formula; method; shortest distance to an Ru atom at the transition state of the lowest-barrier hop [Å]; elevation above the unadsorbed surface's outermost atom at the activated state of the easiest hop [Å]; q_Bader at the saddle point of the easiest hop [e]; magnitude of the adatom's Hirshfeld spin moment at the transition state of the lowest-barrier hop [μ_B]
Mn/Ru(0001) (single adatom, 1.5% biaxial compression); r²SCAN+rVV10; 2.48; 2.06; 0.62; 4.54